Simulation summary

Task: estimate the r2SCAN+U result for LiLa4CoO8 (space group Cmmm).
Answer: Li-projected ⟨ωph⟩ 427 1/cm, La-projected ⟨ωph⟩ 133 1/cm, Co-projected ⟨ωph⟩ 309 1/cm and O-projected ⟨ωph⟩ 355 1/cm

Q: What does HSE06 + spin-orbit coupling give for free holes in Sb₃AsTe₆ (space group P2₁/m, no. 11)?
A: The thermoelectric power (TEP) at 900 K with doping of 1e+18 per cubic centimetre is -133 μV K⁻¹, the thermoelectric power (TEP) at 900 K with doping of 1e+19 per cubic centimetre is -97 μV K⁻¹, the thermoelectric power (TEP) at 900 K with doping of 1e+20 per cubic centimetre is 177 μV K⁻¹ and the thermoelectric power (TEP) at 900 K with doping of 1e+21 per cubic centimetre is 95 μV K⁻¹.

Task: estimate the HSE06 + spin-orbit coupling result for electron carriers in Ag₂InGaTe₂Se₂ (space group C2, no. 5).
Answer: thermoelectric power (TEP) at 900 K with doping of 1e+18 per cubic centimetre -356 μV K⁻¹, thermoelectric power (TEP) at 900 K with doping of 1e+19 per cubic centimetre -176 μV K⁻¹ and thermoelectric power (TEP) at 900 K with doping of 1e+20 per cubic centimetre -67 μV K⁻¹

Q: What does DFT (r2SCAN) give for Nd₂HgO₄ (space group C2/m, no. 12)?
A: The Nd-projected ⟨ωph⟩ is 145 1/cm, the Hg-projected ⟨ωph⟩ is 98 1/cm and the O-projected ⟨ωph⟩ is 385 1/cm.

Task: estimate the HSE06 + spin-orbit coupling result for electron carriers in LaScGe₂O₇ (space group C2, no. 5).
Answer: maximum S²σ/τ at 300 K 2.8 ×10¹⁰ W/(m K² s), maximum S²σ/τ at 600 K 7.7 ×10¹⁰ W/(m K² s) and maximum S²σ/τ at 900 K 14 ×10¹⁰ W/(m K² s)

Q: What does r2SCAN + spin-orbit coupling give for free holes in BaAlGeF (space group P4/nmm, no. 129) (remark: The undoped crystal's own electrons and holes change the coefficient by 10 μV/K or more up to 10²⁰ per cm³ at 300 K, up to 10²¹ at 600 K and up to 10²¹ at 900 K, and the second set's often at heavier doping and lower temperature too. Those values hang on the overlap, and on giving electrons and holes the same relaxation time. r2SCAN can close a real gap. HSE06 gives these bands no gap)?
A: The thermoelectric power (TEP) at 300 K with doping of 1e+18 per cubic centimetre is 19 μV K⁻¹, the thermoelectric power (TEP) at 300 K with doping of 1e+19 per cubic centimetre is 20 μV K⁻¹, the thermoelectric power (TEP) at 300 K with doping of 1e+20 per cubic centimetre is 27 μV K⁻¹ and the thermoelectric power (TEP) at 300 K with doping of 1e+21 per cubic centimetre is 11 μV K⁻¹.

Q: What does r2SCAN+rVV10 give for InAsTe₃ (space group P2₁/m, no. 11)?
A: The computed Eg^SOC is 0.00 eV.

Task: estimate the HSE06 + spin-orbit coupling result for free holes in CdInPS (space group R3m, no. 160).
Answer: maximum power factor divided by relaxation time at 300 K with a Seebeck coefficient magnitude of at least 100 μV/K 8.5 ×10¹⁰ W/(m K² s)

Task: estimate the DFT (r2SCAN) result for Rb₂Zr(IO₃)₆ (space group R3̄, no. 148).
Answer: root-mean-square displacement of Rb along one axis at 0 K 0.053 Å, root-mean-square displacement of Zr along one axis at 0 K 0.037 Å, root-mean-square displacement of I along one axis at 0 K 0.037 Å and root-mean-square displacement of O along one axis at 0 K 0.068 Å

Task: estimate the r2SCAN + spin-orbit coupling result for Ag₂GeSe₂S (space group Cmc2₁, no. 36) (remark: The undoped crystal's own electrons and holes change the coefficient by 10 μV/K or more up to 10¹⁸ per cm³ at 600 K and up to 10¹⁹ at 900 K, and the second set's often at heavier doping and lower temperature too. Those values, of which some even have their sign reversed, hang on the gap, and on giving electrons and holes the same relaxation time. r2SCAN usually makes a gap too narrow. HSE06 gives these bands a gap of 1.05 eV).
Answer: thermoelectric power of the undoped crystal parallel to the a axis at 300 K -343 μV K⁻¹, thermoelectric power of the undoped crystal parallel to the a axis at 600 K -164 μV K⁻¹, thermoelectric power of the undoped crystal parallel to the a axis at 900 K -106 μV K⁻¹, intrinsic Seebeck coefficient along the b axis at 300 K -730 μV K⁻¹, intrinsic Seebeck coefficient along the b axis at 600 K -359 μV K⁻¹ and intrinsic Seebeck coefficient along the b axis at 900 K -235 μV K⁻¹

Q: What does r2SCAN+rVV10 give for CsSr₂Cl₅ (space group Immm, no. 71) (at 300 K)?
A: The median phonon mean free path for heat conduction is 5.3 nm, the median vg of heat-carrying phonons is 1.7 km/s and the τ_median of heat-conducting phonons is 3.5 ps.

Task: estimate the r2SCAN + spin-orbit coupling result for electron carriers in Ag₃Sc(PO₄)₂ (space group C2/m, no. 12).
Answer: maximum S²σ/τ at 300 K 3.3 ×10¹⁰ W/(m K² s), maximum S²σ/τ at 600 K 8.9 ×10¹⁰ W/(m K² s) and maximum S²σ/τ at 900 K 15 ×10¹⁰ W/(m K² s)